1. TiNbSi₂As₂ (space group #99), neutral antisite niobium on the titanium sublattice (Nb_Ti), 24-atom cell, from the pure elements: SCAN (remark: doubtful: it includes the strain energy of another functional's geometry) energy of formation 0.11 eV
2. CaRuZn (space group #12), hafnium atom occupying a calcium lattice site (Hf_Ca), 1 in 12: HSE06 (remark: doubtful: the cell isn't fully relaxed) density of states within about 0.4 eV of the Fermi energy 0.459 states/eV per atom
3. TiIrCoAl(110) surface (space group #99), 4.3 Å film: r2SCAN average nearest-neighbor distance ⟨d_NN⟩ 2.451 angstrom, z_max − z_min of the slab's atomic positions 2.368 angstrom, minimum distance between any two atoms 2.399 angstrom
4. CuGeSiP₃(010) surface (space group #8), 7.5 Å film: r2SCAN average nearest-neighbor distance ⟨d_NN⟩ 2.243 angstrom, z_max − z_min of the slab's atomic positions 6.503 angstrom, minimum distance between any two atoms 2.186 angstrom
5. Ta2Al (space group I41/amd), (001) surface, 6.5 Å film: HSE06 work function Φ 4.65 eV
6. MgZn₅Se₂Te₄ (space group #156), neutral antisite magnesium on the selenium sublattice (Mg_Se) (site 2 of 2), 36-atom cell: mTASK net μ_spin per cell 2 μB, largest on-site spin moment 0.204 μB
7. In₃Al₂N₂P₃(100) surface (space group #44), 5.6 Å film: PBEsol surface energy per unit area 0.97 J m⁻²
8. Fe4Pt2Pd2GaSi2Ge (space group I4mm): r2SCAN net magnetization 0.75 μB per atom
9. Cs₂MnBr₆ (space group #225): PBEsol largest on-site spin moment 2.957 μB
10. InGa3Se4Te2 (space group Cm), neutral F interstitial, 30-atom cell: PBEsol calculated widest gap in the density of states around E_F 0.572 eV, calculated energy of the lowest unoccupied state relative to the highest occupied state 0.000 eV
11. NaAuI₃ (space group #12): mBEEF hole effective mass (harmonic mean over directions) 0.379 m_e
12. LiBaBi(112̄0) surface (space group #194), 12.4 Å film: mBEEF calculated minimum direct band gap 0.586 eV
13. Mn₃FeP₂ (space group #26): PBEsol lattice constant a 3.564 angstrom, b lattice parameter 6.461 angstrom, lattice constant c 5.643 angstrom
14. double perovskite La₂FeCoO₆ (space group #148), germanium atom occupying a cobalt lattice site (Ge_Co), 1 in 4: HSE06 calculated widest gap in the density of states around E_F 2.355 eV, calculated energy of the lowest unoccupied state relative to the highest occupied state 0.000 eV, net μ_spin per cell 19 μB, largest on-site spin moment 4.085 μB
15. infinite-layer SrCuO₂ (space group #123): PBEsol density of states within about 0.4 eV of the Fermi energy 0.212 states/eV per atom
16. Sn2NiF6 (space group P-3): r2SCAN hole effective mass (harmonic mean over directions) 2.995 m_e, largest on-site spin moment 1.748 μB